* triclinic CuPS4 (space group P-1, No. 2): HSE06+D3(BJ) bulk modulus B 20 GPa
* hexagonal In2AlP3 (space group P6_3mc, No. 186): r2SCAN (remark: without LO-TO splitting) ω_max(Γ) 451 cm^-1
* rhombohedral Ba2AuAs (space group R-3m, No. 166): PBEsol average volume per atom 36 Å3/atom
* Cs2KAg3C6 (space group C2/m): PBEsol+SOC (remark: doubtful: it includes the strain energy of another functional's geometry) ΔH_mix relative to CsAgC2 (P4/mmm) and KAgC2 (P4/mmm) 9.274 meV/atom
* tetragonal GdScCu2O2Te2 (space group P4mm, No. 99): MACE-MPA-0 (machine-learned potential) elastic stiffness c11 129.6 GPa, elastic stiffness c12 36.50 GPa, elastic stiffness c13 45.95 GPa, elastic stiffness c33 91.74 GPa, elastic stiffness c44 -16.30 GPa
* LaCu2Zn2 (space group I4/mmm), +3% biaxial strain in the (110) plane, other dimensions held: HSE06 lowest zone-centre optic mode frequency (negative when imaginary) 88.56 cm^-1
* tetragonal MgGaP (space group P4/nmm, No. 129): SevenNet-l3i5 (machine-learned potential) Voigt–Reuss–Hill shear modulus 19.95 GPa, Young's modulus (Voigt–Reuss–Hill average) 53.30 GPa, elastic stiffness c11 84.69 GPa, elastic stiffness c12 63.40 GPa, elastic stiffness c13 30.70 GPa, elastic stiffness c33 76.70 GPa
* tetragonal CaPdGa6 (space group P4/mmm, No. 123): MACE-MPA-0 (machine-learned potential) lowest zone-centre optic mode frequency (negative when imaginary) 39.92 cm^-1
* orthorhombic Sc5SbAs4 (space group Immm, No. 71): SCAN (remark: doubtful: it includes the strain energy of another functional's geometry) heat of formation -1.4 eV/atom
* tetragonal Sc3Ru2Au (space group P4/mmm, No. 123): HSEsol theoretical band gap Eg 0.0 eV
* rhombohedral NaYSSe (space group R3m, No. 160): PET-OMAD-S+D3(BJ) (machine-learned potential) lowest zone-centre optic mode frequency (negative when imaginary) 136.5 cm^-1
* hexagonal ScTiB4 (space group P6/mmm, No. 191), SL with (m, n) = (1, 1): TM average volume per atom 9 Å3/atom
* anti-CdI2-type Ta2C, shear strain of +2.4% between the [11-20] and [1-100] directions: PBEsol (remark: doubtful) ⟨vF⟩ 4.017 10⁵ m/s
* cubic SiSe2 (space group Pa-3, No. 205): r2SCAN calculated density 5.281 g/cm^3, nearest-neighbor distance averaged over all atoms 2.521 Å, lattice parameter a 6.162 Å, average nearest-neighbor distance at the 6-coordinate Si site 2.521 Å [expt.: SiSe2 (Ibam): density = 3.65 g/cm³]
* ferroelectric orthorhombic HfO2, uniaxial ε_[001] = -4.5%, ε⊥ = 0: evGW0@r²SCAN theoretical band gap Eg 6.5 eV [expt.: unstrained HfO2 (phase not stated): band gap = 5.5 eV]
* RbNa2TaSe4 (space group I-42m): HSE06 theoretical smallest direct gap 2.902 eV
* FeCu2Zn4 (space group I4/mmm): LDA (remark: doubtful: the run may have ended in a false, metastable or unconverged electronic or spin state) total magnetic moment per atom 0.0 Bohr magnetons per atom
* trigonal MgCd2S3 (space group P-3m1, No. 164), biaxially strained by -1.5% in the (0001) plane: r2SCAN (remark: without LO-TO splitting) ω_max(Γ) 333 cm^-1
* rhombohedral NiCo3GeSi3 (space group R3, No. 146): r2SCAN heat of formation -0.4 eV/atom
* Ti2MoC2Si (space group P63mc): rSCAN heat of formation -0.8 eV/atom
* cubic K2NaSb (space group F-43m, No. 216): mTASK hole eff. mass (directional harmonic avg.) 0.909 m_e
* monoclinic InAl3N2As2 (space group Cm, No. 8), with the lattice vectors of GaAl3N2As2: HSE06 theoretical band gap Eg 0.0 eV
* monoclinic SrCaO4 (space group P2/c, No. 13): HSE06 average volume per atom 14 Å3/atom
* orthorhombic Sc2PdZn (space group Immm, No. 71): PBEsol average volume per atom 18 Å3/atom
* α-LiMgP: r2SCAN average volume per atom 18 Å3/atom
* rhombohedral SrPbSSe (space group R3m, No. 160), with the lattice vectors of BaPbSSe: MN12-SX theoretical band gap Eg 2.5 eV
* CsRbAu2H6 (space group I-4m2): r²SCAN+D3(BJ) mean clamped-ion dielectric constant 4.440, direction-averaged n(0) 2.107, ne − no -0.161
* YAgS2 (space group P3m1): PBEsol heat of formation -1.4 eV/atom
* Al5PAs4 (space group Imm2): HISS+SOC (remark: doubtful) electron effective mass m* 0.31 m_e
* rhombohedral NaAcTe2 (space group R-3m, No. 166): PBEsol static k value 15
* Sc4S3 (space group R-3m): rVV10 average volume per atom 19 Å3/atom
* monoclinic CuNiGe3O8 (space group Cm, No. 8): HSE06 theoretical band gap Eg 3.6 eV